{"formula": "rhombohedral VTiN2", "sg": "R-3m, No. 166", "case": "ε = +2.4% along [11-20], all other strain components zero", "xc": "MS-PBEl", "density of states within about 0.2 eV of the Fermi level [states/eV per atom]": 0.541, "mean Fermi velocity [10⁵ m/s]": 4.558}
{"formula": "Ti3MoPd2", "sg": "P-3m1", "xc": "DFT (r2SCAN)", "density of states within about 0.4 eV of the Fermi level [states/eV per atom]": 0.943}
{"formula": "cubic MgAuY2", "sg": "Fm-3m, No. 225", "case": "(111) biaxial strain, ε = -2%", "xc": "DFT (PBEsol)", "volume [Å³ per atom]": 23.3}
{"formula": "monoclinic Sn2TiS4Se2", "sg": "C2/m, No. 12", "xc": "DFT (LDA)", "remark": "doubtful: it includes the strain energy of another functional's geometry", "formation energy [eV per atom]": -0.71}
{"formula": "hexagonal VO", "sg": "P-62m, No. 189", "case": "in the TiO lattice", "xc": "r2SCAN+SOC", "remark": "doubtful: the run may have ended in a false, metastable or unconverged electronic or spin state", "magnetic moment [μB per atom]": 0.56}
{"formula": "monoclinic C4H4S2", "sg": "P21, No. 4", "xc": "r2SCAN+rVV10", "computed smallest direct gap [eV]": 1.997}
{"formula": "orthorhombic AlCuPt2", "sg": "Cmmm, No. 65", "xc": "DFT (r2SCAN)", "density [g/cm³]": 14.46, "mean distance to the nearest neighbour [Å]": 2.642, "lattice constant a [Å]": 5.607, "lattice constant b [Å]": 6.916, "lattice constant c [Å]": 2.848, "shortest distance from Pt to another atom [Å]": 2.642}
{"formula": "monoclinic AlGa2P3", "sg": "Cm, No. 8", "case": "Cm ordering, 50% unlike pairs", "xc": "DFT (PBEsol)", "energy relative to the Cm order with 44% unlike pairs [meV/atom]": 0.225}
{"formula": "tetragonal Au3Hf5", "sg": "P4/mmm, No. 123", "xc": "r2SCAN+rVV10", "remark": "doubtful: it includes the strain energy of another functional's geometry", "formation energy [eV per atom]": -0.46}
{"formula": "monoclinic Sn4Ga3AlSe4", "sg": "Pm, No. 6", "xc": "r2SCAN+rVV10", "volume [Å³ per atom]": 28.1}
{"formula": "monoclinic KCN5O2", "sg": "Cc, No. 9", "case": "(001) biaxial strain, ε = -1.5%", "xc": "DFT (r2SCAN)", "computed band gap [eV]": 3.11}
{"formula": "Sr3Ga3Si2SbO14", "sg": "P321", "case": "on the lattice of Ba3Ga3Si2SbO14", "xc": "G0W0+BSE", "binding energy of the lowest direct exciton [eV]": 1.051, "energy of the lowest bright exciton [eV]": 4.745, "reflectance at 589 nm [%]": 7.601, "refractive index at 589 nm": 1.761}
{"formula": "tetragonal Pb2NiGd", "sg": "P4/nmm, No. 129", "xc": "PET-OMat-S (machine-learned potential)", "remark": "without LO-TO splitting", "highest zone-center phonon [cm⁻¹]": 146}
{"formula": "monoclinic Fe2Te", "sg": "C2/m, No. 12", "xc": "PET-OMat-S (machine-learned potential)", "shear modulus (Hill average) [GPa]": 24.15, "Young's modulus (Hill average) [GPa]": 64.45, "Poisson's ratio (Hill average)": 0.334, "longitudinal speed of sound in a polycrystal [km/s]": 3.517, "transverse speed of sound in a polycrystal [km/s]": 1.754, "elastic Debye temperature [K]": 228.4}
{"formula": "tetragonal AgPd2Cr", "sg": "P4/mmm, No. 123", "case": "at 4 GPa", "xc": "DFT (PBEsol)", "change in volume [%]": -2.304}
{"formula": "Sn2TiS3Te3", "sg": "P3m1", "case": "on the lattice of Sn2ZrS3Te3", "xc": "rev-vdW-DF2", "remark": "doubtful", "density of states within about 0.2 eV of the Fermi level [states/eV per atom]": 0.413}